HSE06 hybrid DFT run on KLaCdO3 (P21/m) finished: theoretical minimum direct band gap = 3.87 eV, theoretical fundamental gap including spin–orbit effects = 3.72 eV
HSE06 hybrid DFT run on C31H26N2O4S2 (P1, #1) finished: theoretical minimum direct band gap = 1.70 eV, theoretical fundamental gap including spin–orbit effects = 1.70 eV
HSE06 hybrid DFT run on Cr3RhS6 (R-3, #148) finished: theoretical minimum direct band gap = 1.18 eV
HSE06 hybrid DFT run on Br6CaOs (C2/m, #12) finished: theoretical minimum direct band gap = 1.51 eV